DFT results

Formula & Symmetry & Case & Method & Remark & Result & experiment \\
\hline
CaRu3SnGe & P-6m2 & - & DFT (LDA) & doubtful: it includes the strain energy of another functional's geometry & formation enthalpy -0.08 eV atom⁻¹ & - \\
TaAu & P4/mmm & keeping the TaPt lattice & MS2 & - & calculated E$_g$ 0.00 eV & - \\
NaSnCl$_3$ & R3c & - & mBEEF & - & atomic volume 30.2 A^3/atom & - \\
Hf$_3$ZrGeSi & C2 & - & SG4 & - & formation enthalpy -0.82 eV atom⁻¹ & - \\
Ga$_2$AlBP$_4$ & Amm2 & under uniaxial strain of -4.5% in the [010] direction & DFT (r2SCAN) & - & strain energy 22.00 meV per atom; uniaxial normal stress (compression negative) -8.800 GPa & - \\
ZrO2 & P42/nmc & - & DFT (r2SCAN) & - & a-axis lattice constant 3.603 Å; lattice parameter c 5.226 Å; density ρ 6.032 g/cc; average nearest-neighbor distance 2.077 Å; shortest Zr–X distance (X any atom) 2.077 Å & a = 5.11 Å (tetragonal, face-centred fluorite-type cell), density = 6.1 g/cm³ (tetragonal, high-temperature form) \\
Sb2B3P4As & R3m & - & DFT (LDA) & - & N(E) within ~0.2 eV of E$_F$ 0.286 states/eV per atom & - \\
NiCu$_3$Al$_2$ & P-3m1 & - & DFT (r2SCAN) & - & N(E) within ~0.2 eV of E$_F$ 0.490 states/eV per atom & - \\